Computed values

low-density non-crystalline InGaZnO₄ (mass density 4.75 g/cm³), O atom (of a hydroxyl; neighbours Zn at 1.95 Å (which has 3 O), In at 2.13 Å (4 O); H at 0.974 Å; 0.97 Å from the defect) at an O vacancy holding two H (charge +2; as one H on metal and a hydroxyl; the missing O was bonded to 2 In and 1 Ga; nearest metals Ga at 1.7 Å, In at 2.0 Å, In at 2.3 Å, In at 3.6 Å and Zn at 4.6 Å) by r2SCAN ΔSCF (remark: a learned potential made the glass; without the cell's charged background, about 0.2 eV higher per unit of positive charge) → oxygen 1s core-level binding energy minus its mean value in the film without defects 1.71 eV
OH-terminated α-cristobalite SiO₂(101) bearing 4.9 single Si–OH groups per square nanometer, O atom (in C6H15HfO3; bonded to H and Hf; accepting an H bond from O) of the adsorbed product of the step O-Hf(OiPr)3* + H2O → O-Hf(OH)(OiPr)2* + iPrOH (earlier: Hf(OiPr)4 monomer binds at O-H and loses OiPr as iPrOH), adsorbed at an areal density of 0.61/nm² by HSE06 ΔSCF on r2SCAN+rVV10 geometries (remark: not checked against measurements; the product may have lower forms) → XPS chemical shift of O 1s vs. O bonded to 2 H in H₂O(g) -2.30 eV